Mo2NbW5 (Cmmm)
functional: r²SCAN
θD from elastic constants: 392.5 K

GaHfZr2N4 (P2/m), with the lattice vectors of ScHfZr2N4
functional: r²SCAN
θD from elastic constants: 516.7 K

Ac2NOCl (P3m1)
functional: r²SCAN
θD from elastic constants: 230.2 K

BaYAlO4 (I4mm)
functional: r²SCAN
θD from elastic constants: 512.5 K

Sc2Ni3 (Cmce)
functional: r²SCAN
θD from elastic constants: 336.5 K

V2CrCu (P4/mmm)
functional: r²SCAN
θD from elastic constants: 457.2 K

Cd3SbBr3 (Pm), with the lattice vectors of Cd3SbI3
functional: GGA-PBEsol
θD from elastic constants: 120.1 K

ZnAl2SnN4 (I-42m)
functional: GGA-PBEsol
θD from elastic constants: 604.3 K

Ru3Ga2B2 (Cmmm)
functional: r²SCAN
θD from elastic constants: 374.8 K

TaCoIrAl5 (Pmm2)
functional: r²SCAN
θD from elastic constants: 445.1 K

Au8Zn2Al (C2/m)
functional: r²SCAN
θD from elastic constants: 126.6 K

Zr2CoAs2 (P63/mmc)
functional: GGA-PBEsol
θD from elastic constants: 396.4 K

TaNb2Cr4Mo (Pmmm)
functional: HSE
θD from elastic constants: 364.0 K

Nb6Mg3Ag (Amm2)
functional: GGA-PBEsol
θD from elastic constants: 328.5 K

CsHSb2MoO9 (P21/c)
functional: r²SCAN
θD from elastic constants: 253.1 K

MgTlAlTe4 (I-4)
functional: r²SCAN
θD from elastic constants: 168.2 K

BeCd6Te7 (R3)
functional: GGA-PBEsol
θD from elastic constants: 177.9 K

Y4SnAsS2 (P2/m), with the lattice vectors of Y4SnSbS2
functional: HSE
θD from elastic constants: 329.6 K

Al4PAs3 (Amm2), on the lattice of Ga4PAs3
functional: r²SCAN
θD from elastic constants: 437.3 K

BiAlO3 (P21/m)
functional: GAM
θD from elastic constants: 322.6 K

Ca2MgRu2 (Immm)
functional: HSE
θD from elastic constants: 319.1 K

Cu2SiTe3 (Imm2), under an applied pressure of 2 GPa
functional: GGA-PBEsol
θD from elastic constants: 239.1 K

TaAlRu (Pmma)
functional: GGA-PBEsol
θD from elastic constants: 360.1 K

RbNaPo (P4/nmm)
functional: GGA-PBEsol
θD from elastic constants: 128.8 K